First-principles data

Formula	System	Functional	Remark	a_iso for ⁶⁹Ga [MHz]	Smallest-magnitude principal value of the ⁶⁹Ga hyperfine tensor [MHz]	Principal ⁶⁹Ga HFCC (middle in magnitude) [MHz]	Principal ⁶⁹Ga hyperfine coupling constant of largest magnitude [MHz]
InGaZnO4 (amorphous, low density, 4.75 g/cm³)	Ga atom (neighbours O at 1.83, 1.83, 1.84 and 1.86 Å; nearest metal In at 2.98 Å; 3.48 Å from the defect) at interstitial H (charge 0; as H on metal; nearest metals Zn at 1.6 Å, Ga at 3.5 Å, Ga at 4.1 Å, Ga at 4.2 Å and In at 4.4 Å)	LAK on r²SCAN geometries	a learned potential made the glass; the isotropic part lacks core polarization; this form is never the stable one in HSE06	-41.2	-39.0	-41.6	-43.0
amorphous Ga2O3	Ga atom (neighbours O at 1.80, 1.90 and 1.91 Å; H at 1.92 Å; nearest metal Ga at 2.77 Å; 1.62 Å from the defect) with the most spin in its sphere at an O vacancy holding one H (charge 0; as H on metal; the missing O was bonded to 4 Ga; nearest metals Ga at 1.6 Å, Ga at 2.0 Å, Ga at 2.2 Å, Ga at 2.2 Å and Ga at 3.3 Å)	LAK on r²SCAN geometries	not checked against measurements; a learned potential made the glass; it may ionize in a larger cell; the isotropic part lacks core polarization; this form is never the stable one in HSE06	2034	1972	1975	2156
amorphous Ga-Zn oxide (Ga:Zn = 2:1)	Ga atom (neighbours O at 1.83, 1.83, 1.87 and 1.87 Å; nearest metal Ga at 2.94 Å; 2.49 Å from the defect) at an O vacancy holding two H (charge +1; as two H on metals; the missing O was bonded to 2 Ga and 2 Zn; nearest metals Ga at 2.2 Å, Zn at 2.4 Å, Ga at 2.4 Å, Zn at 2.6 Å and Ga at 3.6 Å)	HSE06 on r²SCAN geometries	a learned potential made the glass; this method's Ga and In couplings were 30 to 70% too small in two measured radicals; the isotropic part lacks core polarization; this form is never the stable one in HSE06	-31.4	-30.8	-31.4	-31.9
amorphous In-Ga oxide (In:Ga = 1:2)	Ga atom (neighbours O at 1.82, 1.87, 1.90 and 1.90 Å; nearest metal Ga at 2.99 Å; 5.39 Å from the defect) at an O vacancy holding one H (charge 0; as H on metal; the missing O was bonded to 1 In and 3 Ga; nearest metals Ga at 2.1 Å, In at 2.1 Å, Ga at 2.3 Å, Ga at 2.4 Å and Ga at 3.3 Å)	HSE06 on r²SCAN geometries	not checked against measurements; a learned potential made the glass; this method's Ga and In couplings were 30 to 70% too small in two measured radicals; the isotropic part lacks core polarization; this form is never the stable one in HSE06	73.5	70.1	70.3	80.1
a-In-Ga-O (cation ratio In:Ga = 1:1)	Ga atom (neighbours O at 1.85, 1.85, 1.93 and 1.96 Å; nearest metal In at 3.05 Å; 1.97 Å from the defect) at an O vacancy holding one H (charge 0; as H on metal; the missing O was bonded to 1 In and 2 Ga; nearest metals In at 1.6 Å, Ga at 2.0 Å, Ga at 2.7 Å, Ga at 3.5 Å and In at 3.7 Å)	HSE06 on r²SCAN geometries	not checked against measurements; a learned potential made the glass; this method's Ga and In couplings were 30 to 70% too small in two measured radicals; the isotropic part lacks core polarization; this form is never the stable one in HSE06	109	90.0	93.0	144
a-Ga-Zn-O (cation ratio Ga:Zn = 1:2)	Ga atom (neighbours O at 1.83, 1.91 and 1.93 Å; nearest metal Ga at 3.02 Å; 2.03 Å from the defect) with the most spin in its sphere at an O vacancy holding one H (charge 0; as H on metal; the missing O was bonded to 1 Ga and 3 Zn; nearest metals Ga at 2.0 Å, Zn at 2.0 Å, Zn at 2.3 Å, Zn at 2.6 Å and Ga at 3.5 Å)	LAK on r²SCAN geometries	not checked against measurements; a learned potential made the glass; the isotropic part lacks core polarization; this form is never the stable one in HSE06	3280	3205	3206	3431
In-Ga-Zn oxide (amorphous, 2:1:2 metal atomic ratio)	Ga atom (neighbours O at 1.84, 1.87 and 1.88 Å; nearest metal In at 3.03 Å; 1.68 Å from the defect) with the most spin in its sphere at an O vacancy (charge +1; the missing O was bonded to 2 Ga and 1 Zn; nearest metals Ga at 1.7 Å, Zn at 2.0 Å, Ga at 2.3 Å, Zn at 3.0 Å and In at 3.1 Å)	DFT-r2SCAN	not checked against measurements; a learned potential made the glass; it may ionize in a larger cell; this method's Ga and In couplings were 30 to 70% too small in two measured radicals; the isotropic part lacks core polarization; this form is never the stable one in HSE06	2049	1987	1990	2170
a-Ga-Zn-O (cation ratio Ga:Zn = 5:1)	Ga atom (neighbours O at 1.87, 1.91, 1.96 and 2.02 Å; H at 1.75 Å; nearest metal Ga at 2.95 Å; 1.75 Å from the defect) at an O vacancy holding one H (charge 0; as H on metal; the missing O was bonded to 3 Ga; nearest metals Ga at 1.3 Å, Ga at 1.7 Å, Ga at 2.8 Å, Ga at 3.3 Å and Ga at 3.5 Å)	LAK on r²SCAN geometries	not checked against measurements; a learned potential made the glass; the isotropic part lacks core polarization; this form is never the stable one in HSE06	768	738	739	826
amorphous In-Ga-Zn oxide (In:Ga:Zn = 1:3:2)	Ga atom (neighbours O at 1.85, 1.88, 1.90, 2.00 and 2.25 Å; nearest metal Zn at 2.88 Å; 3.88 Å from the defect) at an O vacancy (charge +1; the missing O was bonded to 3 Ga; nearest metals Ga at 1.7 Å, Ga at 1.9 Å, Ga at 2.2 Å, Ga at 3.4 Å and Ga at 3.5 Å)	DFT-r2SCAN	not checked against measurements; a learned potential made the glass; this method's Ga and In couplings were 30 to 70% too small in two measured radicals; the isotropic part lacks core polarization; this form is never the stable one in HSE06	18.7	17.9	18.2	20.0
In-Ga-Zn oxide (amorphous, 2:1:3 metal atomic ratio)	Ga atom (neighbours O at 1.81, 1.86, 2.09 and 2.10 Å; nearest metal Zn at 2.92 Å; 1.85 Å from the defect) with the most spin in its sphere at an O vacancy (charge +1; the missing O was bonded to 2 In, 1 Ga and 1 Zn; nearest metals Ga at 1.8 Å, In at 2.3 Å, In at 2.4 Å, Zn at 2.5 Å and Ga at 3.2 Å)	LAK on r²SCAN geometries	not checked against measurements; a learned potential made the glass; it may ionize in a larger cell; the isotropic part lacks core polarization; this form is never the stable one in HSE06	1089	1044	1049	1173
amorphous In-Ga-Zn oxide (In:Ga:Zn = 1:2:1)	Ga atom (neighbours O at 1.82, 1.87 and 1.89 Å; H at 1.58 Å; nearest metal Zn at 2.86 Å; 1.58 Å from the defect) at an O vacancy holding one H (charge 0; as H on metal; the missing O was bonded to 2 Ga and 1 Zn; nearest metals Ga at 1.6 Å, Zn at 2.1 Å, Ga at 2.3 Å, Ga at 3.1 Å and Zn at 3.1 Å)	HSE06 on r²SCAN geometries	not checked against measurements; a learned potential made the glass; this method's Ga and In couplings were 30 to 70% too small in two measured radicals; the isotropic part lacks core polarization; this form is never the stable one in HSE06	49.4	43.7	44.2	60.4
amorphous In-Ga-Zn oxide (In:Ga:Zn = 1:3:6)	Ga atom (neighbours O at 1.78, 1.78 and 1.86 Å; nearest metal Zn at 3.03 Å; 1.82 Å from the defect) with the most spin in its sphere at an O vacancy (charge +1; the missing O was bonded to 1 Ga and 3 Zn; nearest metals Ga at 1.8 Å, Zn at 1.9 Å, Zn at 2.1 Å, Zn at 2.6 Å and Zn at 3.3 Å)	DFT-r2SCAN	not checked against measurements; a learned potential made the glass; this method's Ga and In couplings were 30 to 70% too small in two measured radicals; the isotropic part lacks core polarization; this form is never the stable one in HSE06	578	536	541	659
a-In-Ga-O (cation ratio In:Ga = 1:5)	Ga atom (neighbours O at 1.90, 1.92, 1.93 and 2.06 Å; nearest metal Ga at 2.79 Å; 1.58 Å from the defect) at an O vacancy (charge +1; the missing O was bonded to 1 In and 2 Ga; nearest metals Ga at 1.6 Å, Ga at 1.7 Å, In at 2.6 Å, Ga at 3.3 Å and In at 3.7 Å)	DFT-r2SCAN	not checked against measurements; a learned potential made the glass; this method's Ga and In couplings were 30 to 70% too small in two measured radicals; the isotropic part lacks core polarization; this form is never the stable one in HSE06	735	708	709	788
amorphous In-Ga-Zn oxide (In:Ga:Zn = 3:1:1)	Ga atom (neighbours O at 1.83, 1.88, 2.03 and 2.14 Å; nearest metal In at 3.02 Å; 1.83 Å from the defect) at an O vacancy (charge +1; the missing O was bonded to 2 In and 1 Ga; nearest metals Ga at 1.8 Å, In at 2.0 Å, In at 2.9 Å, In at 3.3 Å and Zn at 3.3 Å)	LAK on r²SCAN geometries	not checked against measurements; a learned potential made the glass; the isotropic part lacks core polarization; this form is never the stable one in HSE06	1040	997	1002	1121
a-Ga-Zn-O (cation ratio Ga:Zn = 1:1)	Ga atom (neighbours O at 1.84, 1.84, 1.86 and 1.89 Å; nearest metal Ga at 3.04 Å; 4.73 Å from the defect) at an O vacancy (charge +1; the missing O was bonded to 2 Ga and 1 Zn; nearest metals Ga at 1.9 Å, Ga at 1.9 Å, Ga at 3.5 Å, Ga at 3.6 Å and Zn at 3.6 Å)	DFT-r2SCAN	not checked against measurements; a learned potential made the glass; the structure isn't a minimum in HSE06; this method's Ga and In couplings were 30 to 70% too small in two measured radicals; the isotropic part lacks core polarization; this form is never the stable one in HSE06	52.7	49.1	49.4	59.7
In-Ga-Zn oxide (amorphous, 1:4:1 metal atomic ratio)	Ga atom (neighbours O at 1.90, 1.92, 1.94 and 2.07 Å; nearest metal Ga at 2.84 Å; 1.86 Å from the defect) with the most spin in its sphere at an O vacancy (charge +1; the missing O was bonded to 3 In and 1 Ga; nearest metals Ga at 1.9 Å, In at 2.3 Å, In at 2.6 Å, In at 2.6 Å and Ga at 3.2 Å)	HSE06 on r²SCAN geometries	not checked against measurements; a learned potential made the glass; this method's Ga and In couplings were 30 to 70% too small in two measured radicals; the isotropic part lacks core polarization; this form is never the stable one in HSE06	1389	1348	1350	1468